Computed values

When β-LiAl (space group Fd3̄m) (at a pressure of 20 GPa) is calculated with r²SCAN (remark: doubtful), the electron-phonon coupling strength λ is 0.169 and the electron mean free path at 300 K is 20.90 nm.
We ran GGA-PBEsol on Na (space group Im3̄m) (strained +2.25% in shear between [110] and [001]) and found that its electron-phonon coupling strength λ is 0.183 and its electron mean free path at 300 K is 38.71 nm. In the lab, unstrained Na (Im-3m) shows an electron–phonon coupling constant of 0.16 (empirical, from tunnelling, Tc and specific heat).
When Be (space group P6₃/mmc) (+1.5% (101̄0) biaxial strain, out-of-plane dimension fixed) is calculated with GGA-PBEsol, the electron-phonon coupling strength λ is 0.173 and the electron mean free path at 300 K is 56.58 nm. Experimentally, unstrained Be (P63/mmc) has an electron–phonon coupling constant of 0.23 (by McMillan's formula, from Tc and Debye temperature, mu* = 0.1).
We ran GGA-PBEsol on fcc Al (at a pressure of 12 GPa) and found that its electron-phonon coupling strength λ is 0.288 and its electron mean free path at 300 K is 35.62 nm. Experiment gives Al (Fm-3m) at ambient pressure an electron–phonon coupling constant of 0.38 (by McMillan's formula).
We ran r²SCAN on body-centered cubic K (at a pressure of 1 GPa) and found that its electron-phonon coupling strength λ is 0.060 and its electron mean free path at 300 K is 101.7 nm. When K (Im-3m) at ambient pressure is measured, the electron–phonon coupling constant is 0.13 (empirical, from tunnelling, Tc and specific heat).
We ran r²SCAN on fcc Pd and found that its electron-phonon coupling strength λ is 0.393 and its electron mean free path at 300 K is 7.821 nm.
When β-brass (CuZn) (space group Pm3̄m) is calculated with r²SCAN, the electron-phonon coupling strength λ is 0.300 and the electron mean free path at 300 K is 18.46 nm.
We ran GGA-PBEsol on cubic antiperovskite La₃AlN and found that its electron-phonon coupling strength λ is 0.398 and its electron mean free path at 300 K is 5.760 nm.
We ran GGA-PBEsol on fluorite-type LuH₂ and found that its electron-phonon coupling strength λ is 0.271 and its electron mean free path at 300 K is 11.76 nm.
When A15 Zr₃Au (space group Pm3̄n) is calculated with GGA-PBEsol, the electron-phonon coupling strength λ is 0.725 and the electron mean free path at 300 K is 3.027 nm.
We ran r²SCAN on C15 HfZn₂ and found that its electron-phonon coupling strength λ is 0.708 and its electron mean free path at 300 K is 2.144 nm.
When bcc V (under biaxial strain of -0.5% in the (001) plane) is calculated with GGA-PBEsol (remark: doubtful), the electron-phonon coupling strength λ is 1.542. Experimentally, unstrained V (bcc, Im-3m) has an electron–phonon coupling constant of 0.6.
When L12 YAl₃ is calculated with GGA-PBEsol, the electron-phonon coupling strength λ is 0.257 and the electron mean free path at 300 K is 18.00 nm.